Calculated properties

With r2SCAN+rVV10 on r2SCAN geometries, we obtain for an extra Co atom in amorphous AlN (charge +1, mean over cells) (remark: not checked against measurements; a learned potential made the glass; a saddle is unconfirmed) a migration barrier over 10 Å from the lowest-energy site of 2.61 eV.